Simulation summary

BaMg2CdAl2Ge2O10F2 (No. 5), carriers: electrons; HSE06 hybrid DFT; least vertical distance from the electrons' band to the next, near its edge, in HSE06, up to 5 eV: 1.61 eV